compound & symmetry & system & method & remark & result & measured \\
\hline
Y$_2$GeSiO$_7$ & Cm & - & DFT (PBEsol) & - & atomic volume 13 Å³ per atom & - \\
HfMoN$_2$ & P$\bar{6}$m2 & - & vdW-DF-cx & - & min. optical phonon freq. at Γ (imag. as negative) 104.5 1/cm & - \\
HfV$_2$TiO$_8$ & Cmm2 & - & DFT (PBEsol) & - & density 6.010 g/cm^3; average distance from each atom to its closest neighbor 1.904 Å; unit-cell parameter a 6.485 Å; unit-cell parameter b 6.545 Å; cell length c 5.940 Å; average of the 6 shortest interatomic distances from the V site 1.924 Å & - \\
moganite (SiO$_2$) & - & -1% uniaxial strain along [001] & mBJ & - & m$_h$* (harmonic average over directions) 3.930 m_0 & - \\
monoclinic AlInGa₄As₆ & Cm, monoclinic & +1.2% (001) biaxial strain & MACE-MPA-0 (machine-learned potential) & without LO-TO splitting & highest-frequency Γ mode without LO–TO splitting 321 1/cm & - \\
Li3Ag3Sn2 & Pmm2 & +2% biaxial strain in the (001) plane & DFT (PBEsol) & - & near-Fermi-level density of states (DOS, window half-width ≈ 0.2 eV) 0.252 states/eV per atom; total energy per atom referenced to zero strain 3.983 meV per atom; average in-plane normal stress (+ tensile, − compressive) 1.958 GPa & - \\
B1 CsF & - & at 4 GPa & DFT-LDA & - & theoretical smallest direct gap 5.985 eV & - \\
paraelectric hexagonal YMnO$_3$ & - & spins alternating (0001) planes & DFT (PBEsol) & - & magnetic moment 0.0 μ_B/atom & YMnO3 (hexagonal, P63cm): saturation moment per atom 0.04 μB (in a saturating field, average per Mn over oxygen-deficient strained film on Al2O3 with coexisting ferromagnetic and antiferromagnetic regions, SQUID magnetometry) \\
Sn$_4$N$_4$Cl$_3$Br & - & 2D form & PET-MAD-S 1.6 (machine-learned potential) & - & average two-dimensional elastic modulus E$_{2D}$ 132.1 N/m & - \\
Al$_3$As$_2$Sb & Imm2 & - & rev-vdW-DF2 & - & atomic volume 26 Å³ per atom & - \\
CuAu-type InGaAs$_2$ & - & - & DFT (PBEsol) & - & unit-cell parameter a 4.146 Å; cell length c 5.900 Å; density 5.476 g/cm^3; average distance from each atom to its closest neighbor 2.512 Å; smallest first-neighbour distance of gallium 2.478 Å; longest Ga bond length in the first coordination shell 2.478 Å & - \\
GaAl5P6 & P3m1 & - & DFT (PBEsol) & - & atomic volume 20 Å³ per atom & - \\
fergusonite LaNbO$_4$ & - & +3% biaxial strain in the (001) plane, other dimensions held & DFT (PBEsol) & - & total energy per atom referenced to zero strain 16.51 meV per atom; average in-plane normal stress (+ tensile, − compressive) 6.193 GPa & - \\
Ta$_2$Nb$_3$N$_5$ & P$\bar{6}$m2 & - & PET-OMat-S (machine-learned potential) & - & atomic volume 11 Å³ per atom & - \\
GaBNP & P$\bar{6}$m2 & - & HSE06@PBE & - & theoretical VBM–CBM gap 1.3 eV & - \\
YSc$_6$InN$_8$ & Pmm2 & -0.75% biaxial strain in the (001) plane & DFT (PBE) & - & theoretical VBM–CBM gap 0.2 eV & - \\
BaBe$_3$O$_4$ & P$\bar{6}$2c & on the lattice of SrBe3O4 & DFT (PBE) & without LO-TO splitting & highest-frequency Γ mode without LO–TO splitting 976 1/cm & - \\
trigonal Li$_2$ZrF$_6$ & - & - & HSE06@PBE & - & theoretical smallest direct gap 9.611 eV & - \\
Sn$_3$SiC$_4$ & P$\bar{4}$3m & +0.8% biaxial strain in the (001) plane & PBE+D3 & - & atomic volume 15 Å³ per atom & - \\
MnP-type NiSi & - & +2.4% uniaxial strain along [001], other dimensions held & r2SCAN meta-GGA & - & near-Fermi-level density of states (DOS, window half-width ≈ 0.2 eV) 0.283 states/eV per atom; total energy per atom referenced to zero strain 5.058 meV per atom; axial stress under uniaxial loading (tensile positive) 5.452 GPa & - \\
W$_2$Mo$_2$S$_7$Se & Pm & -0.8% biaxial strain in the (001) plane & GFN1-xTB (tight binding) & doubtful: it relaxed to a cell whose proportions differ from the given one's by over 8% & atomic volume 17 Å³ per atom & - \\
ScAl$_3$O$_6$ & Pm & - & DFT (PBE) & - & atomic volume 11 Å³ per atom & - \\
CdZnSe2 & P3m1 & at 6 GPa & Stillinger-Weber (force field) & without LO-TO splitting & highest-frequency Γ mode without LO–TO splitting 345 1/cm & - \\
WMo$_3$N$_4$ & P3m1 & P3m1 order with 6% unlike pairs & DFT (PBE) & doubtful: it includes the strain energy of another functional's geometry & total-energy difference E − E(ordered P$\bar{6}$m2) -21.77 meV per atom & - \\